Calculated properties

amorphous In-Zn mixed oxide with a molar In-to-Zn ratio of 1:1, In atom (bonded to 5 O at 2.00 to 2.42 Å), pristine structure from quench run 3; HSE06 on r²SCAN geometries (remark: such values missed their lab check, which had only other elements; a learned potential made the glass); C_Q (e²qQ/h) of ¹¹⁵In -316 MHz
a-InGaZnO (In:Ga:Zn = 3:1:2), In atom (bonded to 5 O and 1 H; to 5 O without the defect; 1.96 Å from the defect) at interstitial H (charge -1; as H on metal; nearest metals In at 1.8 Å, In at 2.0 Å, In at 2.8 Å, In at 3.0 Å and In at 3.4 Å); LAK on r²SCAN geometries (remark: such values missed their lab check, which had only other elements; a learned potential made the glass; usually not the lowest form at this charge; includes a lasting rearrangement of the glass); C_Q (e²qQ/h) of ¹¹⁵In 257 MHz
a-InGaZnO (In:Ga:Zn = 3:2:1), In atom (bonded to 6 O; 3.69 Å from the defect) at an O vacancy holding one H (charge +1; as H on metal; the missing O was bonded to 3 In and 1 Ga; nearest metals In at 1.9 Å, In at 2.2 Å, In at 2.6 Å, Ga at 2.7 Å and In at 3.8 Å); LAK on r²SCAN geometries (remark: such values missed their lab check, which had only other elements; a learned potential made the glass); C_Q (e²qQ/h) of ¹¹⁵In 138 MHz
low-density amorphous InGaZnO4 (4.75 g/cm³), In atom (bonded to 5 O; 2.78 Å from the defect) at an O vacancy holding two H (charge +2; as one H on metal and a hydroxyl; the missing O was bonded to 2 In, 1 Ga and 1 Zn; nearest metals Ga at 1.9 Å, In at 2.2 Å, In at 2.6 Å, Zn at 2.6 Å and Zn at 3.5 Å); LAK on r²SCAN geometries (remark: such values missed their lab check, which had only other elements; a learned potential made the glass); C_Q (e²qQ/h) of ¹¹⁵In 174 MHz
a-InGaZnO (In:Ga:Zn = 5:1:3), In atom (bonded to 6 O at 2.05 to 2.46 Å), pristine structure from quench run 4; r²SCAN with semicore states (remark: such values missed their lab check, which had only other elements; a learned potential made the glass); C_Q (e²qQ/h) of ¹¹⁵In 163 MHz
amorphous In-Ga-Zn oxide (In:Ga:Zn = 10:1:1), In atom (bonded to 4 O; 3.08 Å from the defect) at an O vacancy holding one H (charge +1; as H on metal; the missing O was bonded to 3 In; nearest metals In at 2.0 Å, In at 2.3 Å, In at 2.4 Å, In at 3.1 Å and In at 3.6 Å); HSE06 on r²SCAN geometries (remark: such values missed their lab check, which had only other elements; a learned potential made the glass); C_Q (e²qQ/h) of ¹¹⁵In 175 MHz
a-InGaZnO (In:Ga:Zn = 1:2:1), In atom (bonded to 5 O; 3.88 Å from the defect) at an O vacancy holding one H (charge +1; as H on metal; the missing O was bonded to 1 In, 1 Ga and 1 Zn; nearest metals Ga at 1.7 Å, Zn at 1.9 Å, In at 2.9 Å, Zn at 3.5 Å and Ga at 3.5 Å); LAK on r²SCAN geometries (remark: such values missed their lab check, which had only other elements; a learned potential made the glass; includes a lasting rearrangement of the glass); C_Q (e²qQ/h) of ¹¹⁵In 224 MHz
a-InGaZnO (In:Ga:Zn = 5:1:6), In atom (neighbours O at 2.10, 2.15, 2.19, 2.30, 2.36 and 2.38 Å; nearest metal Zn at 3.07 Å; 2.57 Å from the defect) at interstitial H (charge +1; as a hydroxyl; nearest metals Zn at 2.5 Å, In at 2.6 Å, In at 2.7 Å, In at 3.1 Å and Ga at 3.2 Å); LAK on r²SCAN geometries (remark: such values missed their lab check, which had only other elements; a learned potential made the glass); C_Q (e²qQ/h) of ¹¹⁵In 179 MHz; η (EFG) 0.70